Computed values

SrYAuSe3, (010) film, about 8 Å thick (on the ordered crystal's own axes), with S for the outermost Se
functional: rev-vdW-DF2
conduction band minimum below the vacuum level: 3.8 eV

monoclinic HgZn2SSe2(010) slab (space group Cm), 4.0 Å film
functional: HSE06
conduction band minimum below the vacuum level: 3.5 eV